Ac2 Br2 Si1 (P3̄m1, #164), 2D slab, 2L by r2SCAN+D3(BJ) → theoretical band gap Eg 0.69 eV
wolframite-type indium orthoniobate, (0 1 0) slab, 5.8 Å thick layer by r2SCAN+SOC → theoretical lowest direct band-gap energy E_dir 3.686 eV